Calculated properties

Q: What does derived from AMSET without the carriers' screening of phonons (r²SCAN's bands fitted to HSE06's, with spin-orbit coupling), and from the phonons' Boltzmann equation (r²SCAN) give for HgIn4P4S (space group R3m)?
A: The p-type zT_max at 900 K with κ_lat extrapolated from 300 K is 0.795.